Calculated properties

| compound | theory | result |
|---|---|---|
| Σ9(221) grain boundary in Ir with O at interstitial site 1 | DFT (r2SCAN) | average segregation energy per defect -0.8 eV; grain-boundary energy γ<sub>GB</sub> 0.69 J m-2; excess volume per unit grain boundary area 0.528 angstrom |
| Σ9(221) grain boundary in Cu with C at interstitial site 3 | DFT (r2SCAN) | average segregation energy per defect -0.38 eV; grain-boundary energy γ<sub>GB</sub> 0.55 J m-2; excess volume per unit grain boundary area 0.431 angstrom; GB resistance-area product (RA) 0.576 fΩ m² |
| Ru (11-22) GB containing a vacancy at its loose site | DFT (r2SCAN) | average segregation energy per defect -0.224 eV; grain-boundary energy γ<sub>GB</sub> 2.53 J m-2; excess volume per unit grain boundary area 0.578 angstrom; GB resistance-area product (RA) 0.634 fΩ m² |
| a (10-15) grain boundary in Ru with S in hole 1 | DFT (r2SCAN) | average segregation energy per defect -2.13 eV; grain-boundary energy γ<sub>GB</sub> 0.87 J m-2; excess volume per unit grain boundary area 0.542 angstrom; GB resistance-area product (RA) 0.629 fΩ m² |